DFT results

We ran r²SCAN on K2Cu3RhF12 in C2 and found that its hole effective mass at 7 degrees from the crystallographic c direction is 20 mₑ.
When CsVF5 in C2/c is calculated with r²SCAN+U, the hole effective mass along the c axis is 34 mₑ.
When In2TiF6 in P-3m1 is calculated with r²SCAN+U, the m* of holes parallel to the (001) plane is 3.4 mₑ and the hole effective mass along the c axis is 4.2 mₑ.
When Y3In3ZrSe8 in R-3m is calculated with r²SCAN+rVV10, the m* of holes parallel to the (001) plane is 0.41 mₑ and the hole effective mass along the c axis is 0.13 mₑ.
We ran r²SCAN on CaScPu2O8 in Pmmn and found that its hole effective mass along the a axis is 2.7 mₑ.
When CuAuSeS3 in P21/m is calculated with r²SCAN, the hole effective mass at 3° from the normal to the ab plane is 0.59 mₑ, the effective mass of holes in the b direction is 1.7 mₑ and the hole mass 3° off the a-axis is 1.7 mₑ.
When Fr3CoF6 in P-1 is calculated with r²SCAN+U, the m*h (18° off [1−1−1]) is 38 mₑ.
When CaMgTi2O6 in R3 is calculated with r²SCAN, the m* of holes parallel to the (001) plane is 2.3 mₑ and the hole effective mass along the c axis is 8.2 mₑ.